Simulation summary

crystal & space group & case & functional & work function [eV] \\
\hline
Ba$_{4}$Ga$_{5}$SnSr (10-11) surface & P-6m2 & BaGa-terminated, with BaSr beneath & r²SCAN & 2.23 \\